At the SCAN0 level, Rh substituting for Mg (3-fold site) in Mg3BN3 (P63/mmc) (1 in 24) (remark: doubtful: the k-mesh, or the interpolation on it, may be too coarse) shows a computed largest gap near EF of 1.517 eV, a total spin magnetic moment of the cell of 0.500 μ_B and a highest spin moment of any atom of 0.432 μ_B.
At the HSE06 level, a neutral Cu-on-B antisite in CuB2SnO6 (P-1) (30-atom cell) (remark: doubtful) shows a computed largest gap near EF of 2.089 eV.